Computed values

- zinc-blende ZnS in F-43m, Mo in an interstitial position: HSE06 (remark: a lower state may be missing; this method missed its lab check on levels) zero-phonon energy for hole capture at a centre of charge +1 1.69 eV, d_FC (hole capture, initial charge state +1) 0.33 eV, mean phonon energy ħω for hole capture at q = +1 32 meV, lower limit of the Huang-Rhys parameter for hole capture at q = +1 10.4, classical NMP hole-capture barrier (initial charge state +1) 1.40 eV, E_em (radiative h⁺ capture, initial charge +1) 1.36 eV
- Aurivillius-phase SrBi2Ta2O9 in Cmc21, F in an interstitial position: r2SCAN with HSE06 band edges (remark: a lower state may be missing) zero-phonon transition energy for electron capture by the q = 0 defect 2.49 eV, Franck–Condon shift for electron capture at charge 0 1.58 eV, average phonon energy for electron capture in charge state 0 53 meV, lower-bound Huang-Rhys factor for capture of an electron by the defect with charge 0 29.6, classical barrier for nonradiative electron capture in the 0 charge state 0.13 eV, PL FWHM (300 K, electron capture, initial charge 0) 0.78 eV
- HfSiO4 in I41/amd, substitutional vanadium on the Si site: r2SCAN with HSE06 band edges (remark: this method missed its lab check on levels) zero-phonon transition energy for electron capture by the q = +1 defect 3.72 eV, Franck–Condon shift for electron capture at charge +1 1.11 eV, average phonon energy for electron capture in charge state +1 91 meV, lower-bound Huang-Rhys factor for capture of an electron by the defect with charge +1 12.2, classical barrier for nonradiative electron capture in the +1 charge state 1.53 eV, PL FWHM (300 K, electron capture, initial charge +1) 0.77 eV
- ordered Mg0.125Zn0.875Se in F-43m, substitutional K on the Mg site, chemically ordered alloy: HSE06 (remark: a charge may not be stable; not checked against measurements) zero-phonon transition energy for electron capture by the q = 0 defect 1.81 eV, Franck–Condon shift for electron capture at charge 0 0.28 eV, average phonon energy for electron capture in charge state 0 18 meV, lower-bound Huang-Rhys factor for capture of an electron by the defect with charge 0 15.1, classical barrier for nonradiative electron capture in the 0 charge state 2.12 eV, luminescence peak if a centre of charge 0 captures an electron radiatively 1.53 eV
- ordered Mg0.75Cd0.25Te in P-43m, substitutional Mo on the Mg site, chemically ordered alloy: DD-RSH-CAM zero-phonon transition energy for electron capture by the q = +1 defect 2.00 eV, Franck–Condon shift for electron capture at charge +1 0.39 eV, average phonon energy for electron capture in charge state +1 20 meV, lower-bound Huang-Rhys factor for capture of an electron by the defect with charge +1 19.4, classical barrier for nonradiative electron capture in the +1 charge state 1.67 eV, luminescence peak if a centre of charge +1 captures an electron radiatively 1.61 eV
- ordered Hf0.5Zr0.5O2 in Cmmm, substitutional Ce on the Zr site: DD-RSH-CAM (remark: not checked against measurements) zero-phonon energy for hole capture at a centre of charge -1 4.20 eV, d_FC (hole capture, initial charge state -1) 1.36 eV, mean phonon energy ħω for hole capture at q = -1 78 meV, lower limit of the Huang-Rhys parameter for hole capture at q = -1 17.3, classical NMP hole-capture barrier (initial charge state -1) 1.48 eV, E_em (radiative h⁺ capture, initial charge -1) 2.84 eV
- luzonite-type Ga0.75Al0.25As, substitutional Na on the Al site, chemically ordered alloy: HSE06 zero-phonon transition energy for electron capture by the q = -1 defect 0.93 eV, Franck–Condon shift for electron capture at charge -1 0.33 eV, average phonon energy for electron capture in charge state -1 19 meV, lower-bound Huang-Rhys factor for capture of an electron by the defect with charge -1 17.5, classical barrier for nonradiative electron capture in the -1 charge state 0.28 eV, luminescence peak if a centre of charge -1 captures an electron radiatively 0.60 eV
- rhombohedral LaAlO3, substitutional Mg on the Al site: HSE06 (remark: a lower state may be missing; a charge may not be stable; not checked against measurements) zero-phonon transition energy for electron capture by the q = 0 defect 5.13 eV, Franck–Condon shift for electron capture at charge 0 0.82 eV, average phonon energy for electron capture in charge state 0 60 meV, lower-bound Huang-Rhys factor for capture of an electron by the defect with charge 0 13.6, classical barrier for nonradiative electron capture in the 0 charge state 5.66 eV, luminescence peak if a centre of charge 0 captures an electron radiatively 4.31 eV
- GaAl7N8 in Cm, Pt on Ga's site, an ordered alloy: HSE06 zero-phonon energy for hole capture at a centre of charge -1 2.80 eV, d_FC (hole capture, initial charge state -1) 0.61 eV, mean phonon energy ħω for hole capture at q = -1 71 meV, lower limit of the Huang-Rhys parameter for hole capture at q = -1 8.7, classical NMP hole-capture barrier (initial charge state -1) 1.95 eV, E_em (radiative h⁺ capture, initial charge -1) 2.19 eV
- ordered ZnSe0.25S0.75 in P-43m, substitutional W on the Zn site, chemically ordered alloy: DD-RSH-CAM zero-phonon transition energy for electron capture by the q = +2 defect 1.99 eV, Franck–Condon shift for electron capture at charge +2 0.46 eV, average phonon energy for electron capture in charge state +2 33 meV, lower-bound Huang-Rhys factor for capture of an electron by the defect with charge +2 14.2, classical barrier for nonradiative electron capture in the +2 charge state 1.26 eV, luminescence peak if a centre of charge +2 captures an electron radiatively 1.53 eV
- ordered In0.25Al0.75P in P-43m, substitutional Pb on the Al site, chemically ordered alloy: DD-RSH-CAM (remark: this method missed its lab check on levels) zero-phonon energy for hole capture at a centre of charge 0 1.83 eV, d_FC (hole capture, initial charge state 0) 0.28 eV, mean phonon energy ħω for hole capture at q = 0 37 meV, lower limit of the Huang-Rhys parameter for hole capture at q = 0 7.7, classical NMP hole-capture barrier (initial charge state 0) 2.10 eV, E_em (radiative h⁺ capture, initial charge 0) 1.54 eV
- MgZnO2 in Pmc21, Ni on Mg's site, an ordered alloy: HSE06 (remark: this method missed its lab check on levels) zero-phonon transition energy for electron capture by the q = +1 defect 2.32 eV, Franck–Condon shift for electron capture at charge +1 1.06 eV, average phonon energy for electron capture in charge state +1 77 meV, lower-bound Huang-Rhys factor for capture of an electron by the defect with charge +1 13.7, classical barrier for nonradiative electron capture in the +1 charge state 0.38 eV, luminescence peak if a centre of charge +1 captures an electron radiatively 1.27 eV
- Pb2ZrTiO6 in R3m, Se on O's site, on the 9b site with 1 Ti + 1 Zr neighbours at a mean 2.05 Å: r2SCAN with HSE06 band edges (remark: a lower state may be missing; an unsure finite-size correction) zero-phonon transition energy for electron capture by the q = +6 defect 2.37 eV, Franck–Condon shift for electron capture at charge +6 0.48 eV, average phonon energy for electron capture in charge state +6 50 meV, lower-bound Huang-Rhys factor for capture of an electron by the defect with charge +6 9.5, classical barrier for nonradiative electron capture in the +6 charge state 1.86 eV, PL FWHM (300 K, electron capture, initial charge +6) 0.42 eV
- YAl3N4 in Cm, substitutional Be on the Al site, atomically ordered alloy, substitution at the 2a Wyckoff site, 4 neighbouring N atoms, average site–N distance 1.92 Å: HSE06 (remark: not checked against measurements) zero-phonon transition energy for electron capture by the q = 0 defect 2.42 eV, Franck–Condon shift for electron capture at charge 0 0.81 eV, average phonon energy for electron capture in charge state 0 64 meV, lower-bound Huang-Rhys factor for capture of an electron by the defect with charge 0 12.5, classical barrier for nonradiative electron capture in the 0 charge state 0.81 eV, luminescence peak if a centre of charge 0 captures an electron radiatively 1.62 eV
- ordered Ga0.5Al0.5Sb in P-4m2, substitutional Zr on the Al site, chemically ordered alloy: DD-RSH-CAM (remark: this method missed its lab check on levels) zero-phonon energy for hole capture at a centre of charge 0 0.61 eV, d_FC (hole capture, initial charge state 0) 0.07 eV, E_em (radiative h⁺ capture, initial charge 0) 0.55 eV, photoluminescence linewidth at 300 K for recombination of a valence-band hole with the defect in charge state 0 0.14 eV
- ordered In0.5Al0.5P in P-4m2, B in an interstitial position: DD-RSH-CAM (remark: a lower state may be missing; a charge may not be stable; this method missed its lab check on levels) zero-phonon energy for hole capture at a centre of charge 0 1.56 eV, d_FC (hole capture, initial charge state 0) 0.33 eV, mean phonon energy ħω for hole capture at q = 0 39 meV, lower limit of the Huang-Rhys parameter for hole capture at q = 0 8.4, classical NMP hole-capture barrier (initial charge state 0) 1.15 eV, E_em (radiative h⁺ capture, initial charge 0) 1.23 eV
- tetragonal BaTiO3 in P4mm, Li in an interstitial position: DD-RSH-CAM (remark: the perfect host is probably unstable at 0 K; a lower state may be missing; this method missed its lab check on levels) zero-phonon energy for hole capture at a centre of charge 0 3.65 eV, d_FC (hole capture, initial charge state 0) 0.82 eV, mean phonon energy ħω for hole capture at q = 0 84 meV, lower limit of the Huang-Rhys parameter for hole capture at q = 0 9.8, classical NMP hole-capture barrier (initial charge state 0) 2.42 eV, E_em (radiative h⁺ capture, initial charge 0) 2.82 eV
- zinc-blende BP in F-43m, Pd in an interstitial position: DD-RSH-CAM (remark: a lower state may be missing; this method missed its lab check on levels) zero-phonon transition energy for electron capture by the q = +1 defect 1.75 eV
- rhombohedral Bi2Se3 in R-3m, Ni in an interstitial position: HSE06 (remark: a lower state may be missing; this method missed its lab check on levels) zero-phonon energy for hole capture at a centre of charge +1 0.64 eV
- rhombohedral Bi2Te3 in R-3m, Nb on Bi's site: HSE06 (remark: a charge may not be stable; this method missed its lab check on levels) zero-phonon transition energy for electron capture by the q = +1 defect 0.47 eV, Franck–Condon shift for electron capture at charge +1 0.13 eV, average phonon energy for electron capture in charge state +1 14 meV, lower-bound Huang-Rhys factor for capture of an electron by the defect with charge +1 8.9, classical barrier for nonradiative electron capture in the +1 charge state 0.23 eV, luminescence peak if a centre of charge +1 captures an electron radiatively 0.34 eV